Simulation summary

Formula; Case; Theory; Remark; Result
bare Mo(110) slab; "reaction MoO2Br2 → MoO2Br* + Br* at a full inhibitor layer of butanethiol (bound by BuSH → C4H9S* + ½ H2; 5.9 per nm²), 10 Pa gas pressure, 1.54 nm² cell"; transition-state theory on optB88-vdW//r²SCAN+rVV10; "not checked against measurements; from a constrained structure, not a true saddle; other bonds change too; the adsorbed precursor is ionized, so this holds only at about one per cell; the inhibitors move aside, over an unknown barrier; the top may be a constrained point on the way into the layer; with estimated vibrations"; "log10 of the net rate per site in s⁻¹, ignoring competing reactions (250 °C) -14.9; log10 of the net rate per site in s⁻¹, ignoring competing reactions (400 °C) -11.8; log10 of the net rate per site in s⁻¹, ignoring competing reactions (550 °C) -9.8"
amorphous HfO₂ with 6.7 OH per 100 Å² of surface; reaction O-H* + Ge2H6 → O-GeH3* + GeH4, 10 Pa gas pressure, 1.19 nm² cell; transition-state theory on HSE06-D3(BJ)//r²SCAN+rVV10; "r2SCAN+rVV10 missed its lab check on sticking probabilities; a higher saddle may lie on the way; an approximate top, which may be no true saddle; one patch of a glass that a learned potential made"; "log10 of the net rate per site in s⁻¹, ignoring competing reactions (150 °C) -3.9; log10 of the net rate per site in s⁻¹, ignoring competing reactions (250 °C) -3.2; log10 of the net rate per site in s⁻¹, ignoring competing reactions (350 °C) -2.8; log10 of the net rate per site in s⁻¹, ignoring competing reactions (450 °C) -2.4"
distorted cubic TaN(100), bare; "reaction Ru(chd)(CO)3 → RuC9H8O3* (in which its C bonds to the surface's N; Ru(chd)(CO)3 = tricarbonyl(1,3-cyclohexadiene)ruthenium), 10 Pa gas pressure, 1.54 nm² cell"; transition-state theory on optB88-vdW//r²SCAN+rVV10; "r2SCAN+rVV10 missed its lab check on sticking probabilities; a structure isn't fully relaxed; its electronic state is in doubt; the ideal slab's distortion is peculiar to this cell; the product can fall back, so it assumes a further step that takes 1 s; with estimated vibrations"; "log10 of the net rate per site in s⁻¹, ignoring competing reactions (150 °C) -3.2; log10 of the net rate per site in s⁻¹, ignoring competing reactions (250 °C) -2.2; log10 of the net rate per site in s⁻¹, ignoring competing reactions (350 °C) -1.5; log10 of the net rate per site in s⁻¹, ignoring competing reactions (450 °C) -1.0"
bare C54-TiSi2(001); "reaction Hf(NMe2)4 → C8H23HfN4* + H* (by C-H scission; Hf(NMe2)4 = tetrakis(dimethylamido)hafnium) at a full inhibitor layer of bis(dimethylamino)dimethylsilane (bound by SiMe2(NMe2)2 → SiC4H12N* + C2H6N*; 1.3 per nm²), 1.57 nm² cell, gas at 10 Pa"; transition-state theory on optB88-vdW//r²SCAN+rVV10; "not checked against measurements; a product has no bond to the surface, and might desorb; assumes that the H is carried off; the slab has a lower form; with estimated vibrations"; "log10 of the net rate per site in s⁻¹, ignoring competing reactions (150 °C) -14.6; log10 of the net rate per site in s⁻¹, ignoring competing reactions (250 °C) -13.2; log10 of the net rate per site in s⁻¹, ignoring competing reactions (350 °C) -12.3"
clean TiN(100) surface; "reaction Mo(MeCp)(CO)2(NO) → O* + C8H7MoNO2* (Mo(MeCp)(CO)2(NO) = dicarbonyl(methylcyclopentadienyl)(nitrosyl)molybdenum) at a full inhibitor layer of aniline (bound by aniline → C6H6N* + ½ H2; 4.5 per nm²), 10 Pa gas pressure, 1.78 nm² cell"; transition-state theory on optB88-vdW//r²SCAN+rVV10; "not checked against measurements; from a constrained structure, not a true saddle; its electronic state is in doubt; the final products' energy is unknown; with estimated vibrations"; "log10 of the net rate per site in s⁻¹, ignoring competing reactions (150 °C) -39.3; log10 of the net rate per site in s⁻¹, ignoring competing reactions (250 °C) -32.5; log10 of the net rate per site in s⁻¹, ignoring competing reactions (350 °C) -27.8"
amorphous SiO₂ with 4.1 OH per 100 Å² of surface; "reaction O-H* + MoO2Cl2 → O-MoO2Cl* + HCl at a full inhibitor layer of phenol (bound by phenol + OH* → C6H5O* + H2O; 4.1 per nm²), less one molecule per cell,, 10 Pa gas pressure, 1.45 nm² cell"; transition-state theory on ωB97M-V//r²SCAN+rVV10; "not checked against measurements; one patch of a glass that a learned potential made; the slab has a lower form; with estimated vibrations"; "log10 of the net rate per site in s⁻¹, ignoring competing reactions (250 °C) -9.5; log10 of the net rate per site in s⁻¹, ignoring competing reactions (400 °C) -7.6; log10 of the net rate per site in s⁻¹, ignoring competing reactions (550 °C) -6.3"
bare W(110) slab; "reaction Hf(NMe2)4 → C8H23HfN4* + H* (by C-H scission; Hf(NMe2)4 = tetrakis(dimethylamido)hafnium) at a full inhibitor layer of butanethiol (bound by BuSH → C4H9S* + ½ H2; 6.1 per nm²), 10 Pa gas pressure, 1.48 nm² cell"; transition-state theory on r²SCAN+rVV10; "not checked against measurements; from a constrained structure, not a true saddle; the final products' energy is unknown; with estimated vibrations"; "log10 of the net rate per site in s⁻¹, ignoring competing reactions (150 °C) -84.6; log10 of the net rate per site in s⁻¹, ignoring competing reactions (250 °C) -69.8; log10 of the net rate per site in s⁻¹, ignoring competing reactions (350 °C) -59.6"
Si(110), with one H on each top Si atom; reaction Ru(tmm)(CO)3 → Ru(tmm)(CO)2* + CO (Ru(tmm)(CO)3 = tricarbonyl(trimethylenemethane)ruthenium), 1.25 nm² cell, gas at 10 Pa; transition-state theory on ωB97M-V//r²SCAN+rVV10; r2SCAN+rVV10 missed its lab check on sticking probabilities; "log10 of the net rate per site in s⁻¹, ignoring competing reactions (150 °C) -15.3; log10 of the net rate per site in s⁻¹, ignoring competing reactions (250 °C) -12.3; log10 of the net rate per site in s⁻¹, ignoring competing reactions (350 °C) -10.3; log10 of the net rate per site in s⁻¹, ignoring competing reactions (450 °C) -8.8"
a-Si₃N₄ with 4.3 F/nm² and 4.3 NH/nm²; "reaction RuCp2 → Ru(C5H5)* + C5H5* (opening one of the surface's Si-N bonds; RuCp2 = bis(cyclopentadienyl)ruthenium), 10 Pa gas pressure, 1.16 nm² cell"; transition-state theory on r²SCAN+rVV10; "this method missed its lab check on sticking probabilities; a higher saddle may lie on the way; crowded by its periodic images; its edge-sharing tetrahedra may be unusually reactive; one patch of a glass that a learned potential made; the product can fall back, so it assumes a further step that takes 1 s; the saddle covers only part of the step; the slab has a lower form; with estimated vibrations"; "log10 of the net rate per site in s⁻¹, ignoring competing reactions (150 °C) -36.8; log10 of the net rate per site in s⁻¹, ignoring competing reactions (250 °C) -32.2; log10 of the net rate per site in s⁻¹, ignoring competing reactions (350 °C) -29.0; log10 of the net rate per site in s⁻¹, ignoring competing reactions (450 °C) -26.8"
bare Ru(0001) slab; "reaction HfCp2Me2 → Hf(C5H5)Me2* + C5H5* (HfCp2Me2 = bis(cyclopentadienyl)dimethylhafnium) at a full inhibitor layer of 3-hexyne (bound by hexyne → C6H9* + ½ H2; 3.2 per nm²), 10 Pa gas pressure, 1.57 nm² cell"; transition-state theory on rev-vdW-DF2//r²SCAN+rVV10; "not checked against measurements; from a constrained structure, not a true saddle; the final products' energy is unknown; with estimated vibrations"; "log10 of the net rate per site in s⁻¹, ignoring competing reactions (150 °C) -44.6; log10 of the net rate per site in s⁻¹, ignoring competing reactions (250 °C) -36.7; log10 of the net rate per site in s⁻¹, ignoring competing reactions (350 °C) -31.4"
wz-CoO(0001) with 5.7 bridging OH nm⁻², as a model of the native oxide on cobalt; "reaction [C4H9S]* + HfCl4 → Cl* + [C4H9S]HfCl3 at a full inhibitor layer of butanethiol (bound by BuSH + OH* → C4H9S* + H2O; 5.7 per nm²), less one molecule per cell,, 10 Pa gas pressure, 1.40 nm² cell"; transition-state theory on r²SCAN+rVV10; "not checked against measurements; from a constrained structure, not a true saddle; the constraint may raise the top; the products lie above the transition state; with estimated vibrations"; "log10 of the net rate per site in s⁻¹, ignoring competing reactions (250 °C) -4.5; log10 of the net rate per site in s⁻¹, ignoring competing reactions (350 °C) -3.9"
a-Al₂O₃ at 7.2 OH nm⁻² with surface-bound O-Co(CO)₂* from the CpCo(CO)2 + O-H* ligand-exchange step with cyclopentadiene elimination; reaction Co(CO)2* + H2 → CoH(CO)2* + H* (with that H on an atom that held the fragment), 10 Pa gas pressure, 1.11 nm² cell; transition-state theory on optB88-vdW//r²SCAN+rVV10; "not checked against measurements; one patch of a glass that a learned potential made; the product can fall back, so it assumes a further step that takes 1 s; the slab has a lower form; with estimated vibrations"; "log10 of the net rate per site in s⁻¹, ignoring competing reactions (150 °C) -17.0; log10 of the net rate per site in s⁻¹, ignoring competing reactions (250 °C) -16.0; log10 of the net rate per site in s⁻¹, ignoring competing reactions (350 °C) -15.3; log10 of the net rate per site in s⁻¹, ignoring competing reactions (450 °C) -14.8"
bare Cu(111) slab; "reaction Ru(EtCp)(NC4H4) → C11H12NRu* + H* (by C-H scission; Ru(EtCp)(NC4H4) = (ethylcyclopentadienyl)(pyrrolyl)ruthenium) at a full inhibitor layer of aniline (bound by aniline → C6H6N* + ½ H2; 5.4 per nm²), less one molecule per cell,, 10 Pa gas pressure, 1.48 nm² cell"; transition-state theory on optB88-vdW//r²SCAN+rVV10; "not checked against measurements; assumes that the H is carried off; the top may be a constrained point on the way into the layer; with estimated vibrations"; "log10 of the net rate per site in s⁻¹, ignoring competing reactions (150 °C) -19.3; log10 of the net rate per site in s⁻¹, ignoring competing reactions (250 °C) -15.7; log10 of the net rate per site in s⁻¹, ignoring competing reactions (350 °C) -13.2"
amorphous MoO₃ slab with a surface OH density of 4.1 per nm², modeling the native oxide on molybdenum; "reaction O-H* + HfCl4 → O-HfCl3* + HCl at a full inhibitor layer of bis(dimethylamino)dimethylsilane (bound by SiMe2(NMe2)2 + H* → SiC4H12N* + C2H7N; 2.0 per nm²), less one molecule per cell,, 10 Pa gas pressure, 1.46 nm² cell"; transition-state theory on HSE06-D3(BJ)//r²SCAN+rVV10; "not checked against measurements; an unconfirmed saddle; one patch of a glass that a learned potential made; with estimated vibrations"; "log10 of the net rate per site in s⁻¹, ignoring competing reactions (150 °C) 4.1; log10 of the net rate per site in s⁻¹, ignoring competing reactions (250 °C) 4.0; log10 of the net rate per site in s⁻¹, ignoring competing reactions (350 °C) 3.7"
hexagonal La₂O₃(0001) surface with a hydroxyl density of 10.0 OH/nm²; reaction O-H* + Ru(EtCp)2 → O-Ru(EtCp)* + EtCpH (Ru(EtCp)2 = bis(ethylcyclopentadienyl)ruthenium), 10 Pa gas pressure, 1.20 nm² cell; transition-state theory on rev-vdW-DF2//r²SCAN+rVV10; "this method missed its lab check on sticking probabilities; the slab has a lower form; the surface has many forms, and lower ones may exist"; "log10 of the net rate per site in s⁻¹, ignoring competing reactions (150 °C) -18.3; log10 of the net rate per site in s⁻¹, ignoring competing reactions (250 °C) -15.1; log10 of the net rate per site in s⁻¹, ignoring competing reactions (350 °C) -12.9; log10 of the net rate per site in s⁻¹, ignoring competing reactions (450 °C) -11.3"
Ge(100)-2×1:H, with a single H on every dimer atom; reaction Ge-H* + Hf(NMe2)4 → Ge-Hf(NMe2)3* + HNMe2 (Hf(NMe2)4 = tetrakis(dimethylamido)hafnium), 10 Pa gas pressure, 1.28 nm² cell; transition-state theory on r²SCAN+rVV10; this method missed its lab check on sticking probabilities; "log10 of the net rate per site in s⁻¹, ignoring competing reactions (150 °C) 1.6; log10 of the net rate per site in s⁻¹, ignoring competing reactions (250 °C) 0.8; log10 of the net rate per site in s⁻¹, ignoring competing reactions (350 °C) 0.3; log10 of the net rate per site in s⁻¹, ignoring competing reactions (450 °C) -0.1"
hydroxylated m-ZrO₂(1̄11) with 4.5 bridging OH/nm²; "reaction [C2H5O]* + MoCl5 → Cl* + [C2H5O]MoCl4 at a full inhibitor layer of ethanol (bound by EtOH + OH* → C2H5O* + H2O; 4.5 per nm²), less one molecule per cell,, 10 Pa gas pressure, 1.33 nm² cell"; transition-state theory on r²SCAN+rVV10; "not checked against measurements; in the adsorbed product the ligand only bridges to the surface; no saddle was found; the products lie above the transition state; with estimated vibrations"; "log10 of the net rate per site in s⁻¹, ignoring competing reactions (250 °C) 4.1; log10 of the net rate per site in s⁻¹, ignoring competing reactions (400 °C) 4.1; log10 of the net rate per site in s⁻¹, ignoring competing reactions (550 °C) 4.0"
clean NiAl(110) surface; "reaction MoO2Cl2 → MoOCl2* + O* at a full inhibitor layer of butanethiol (bound by BuSH → C4H9S* + ½ H2; 6.5 per nm²), 10 Pa gas pressure, 0.92 nm² cell"; transition-state theory on optB88-vdW//r²SCAN+rVV10; "not checked against measurements; from a constrained structure, not a true saddle; includes a rearrangement of the surface; the inhibitors move aside, over an unknown barrier; the product can fall back, so it assumes a further step that takes 1 s; the top may be a constrained point on the way into the layer; with estimated vibrations"; "log10 of the net rate per site in s⁻¹, ignoring competing reactions (250 °C) -13.2; log10 of the net rate per site in s⁻¹, ignoring competing reactions (400 °C) -11.8; log10 of the net rate per site in s⁻¹, ignoring competing reactions (550 °C) -12.1"
clean NiSi(010) (Pnma setting, b the shortest axis); reaction Mo(CO)6 → Mo(CO)5* + CO*, 10 Pa gas pressure, 1.13 nm² cell; transition-state theory on optB88-vdW//r²SCAN+rVV10; "r2SCAN+rVV10 missed its lab check on sticking probabilities; a lower path may exist; the product can fall back, so it assumes a further step that takes 1 s; the slab has a lower form"; "log10 of the net rate per site in s⁻¹, ignoring competing reactions (150 °C) 1.0; log10 of the net rate per site in s⁻¹, ignoring competing reactions (250 °C) 0.7; log10 of the net rate per site in s⁻¹, ignoring competing reactions (350 °C) -0.1; log10 of the net rate per site in s⁻¹, ignoring competing reactions (450 °C) -1.9"
disordered RuO2 layer on Ru(0001), with 3.8 OH per nm² (a model of ruthenium's native oxide); reaction MoO2Br2 → MoO2Br* + Br*, 1.57 nm² cell, gas at 10 Pa; transition-state theory on rev-vdW-DF2//r²SCAN+rVV10; "this method missed its lab check on sticking probabilities; includes a change of the surface's moments; its electronic state is in doubt; one patch of a glass that a learned potential made; the adsorbed molecule has a nearly broken bond; the product can fall back, so it assumes a further step that takes 1 s; the product may have a lower form; the saddle may be that of another motion; with estimated vibrations"; "log10 of the net rate per site in s⁻¹, ignoring competing reactions (150 °C) -8.6; log10 of the net rate per site in s⁻¹, ignoring competing reactions (250 °C) -7.0; log10 of the net rate per site in s⁻¹, ignoring competing reactions (350 °C) -7.6; log10 of the net rate per site in s⁻¹, ignoring competing reactions (450 °C) -8.6"